DFT results

According to HSE, a two-dimensional crystal of trigonal ReLi<sub>2</sub>Br<sub>6</sub> [P-31m] (1 layer) (remark: not the ground state) has a calculated bandgap energy of 2.82 eV.
According to HISS+SOC, a two-dimensional crystal of trigonal PdLi<sub>2</sub>I<sub>6</sub> [P-31m] (2 layers) has a calculated bandgap energy of 1.24 eV.
According to HSE, tetragonal Al<sub>5</sub>CuCo<sub>2</sub>Ru<sub>2</sub> (110) [P4/mmm] (8.4 Å film) has a calculated bandgap energy of 0.00 eV.
At the HSE level, tetragonal V<sub>5</sub>Sb<sub>4</sub> [I4/m] shows a calculated bandgap energy of 0.00 eV.
According to HISS, the (010) surface of Cs2AgCuO4 [Amm2] (7.8 Å film) has a calculated bandgap energy of 3.24 eV.
At the HSE level, rhombohedral Al<sub>7</sub>Ag<sub>2</sub>LaCa<sub>2</sub> [R-3m] shows a calculated bandgap energy of 0.00 eV.
According to HSE, orthorhombic Hf<sub>2</sub>B<sub>3</sub> (100) [Cmcm] (3.4 Å film) has a calculated bandgap energy of 0.00 eV.
At the EV93 level, 3R-silver nickelate [R-3m] shows a calculated bandgap energy of 0.00 eV.
According to HSE, the (11-20) surface of Zr6AlO [R-3] (12.5 Å film) has a calculated bandgap energy of 0.00 eV.
According to HSE, trigonal RhMgRbCl<sub>6</sub> (11-20) [P312] (9.4 Å film) has a calculated bandgap energy of 2.56 eV.
According to HISS, monoclinic MoTi<sub>4</sub> [P2<sub>1</sub>/m] has a calculated bandgap energy of 0.00 eV.
According to DD-PBE0, monoclinic ordered LiGaSe<sub>0.5</sub>Te<sub>1.5</sub> [C2] has a calculated bandgap energy of 2.60 eV.
At the HSE level, the (11-20) surface of FeCoPtNi [R3m] (3.9 Å film) shows a calculated bandgap energy of 0.00 eV.
According to HSE, tetragonal BiSn<sub>4</sub>Te<sub>5</sub> [I4/m] has a calculated bandgap energy of 0.00 eV.
According to HISS, orthorhombic K<sub>3</sub>H<sub>2</sub>F (100) [Immm] (7.7 Å film) has a calculated bandgap energy of 3.84 eV.
At the HSE level, the (11-20) surface of RbMgSbBr6 [P312] (3.5 Å film) (remark: doubtful: the cell's symmetry or starting geometry may have kept it from a lower structure) shows a calculated bandgap energy of 2.87 eV.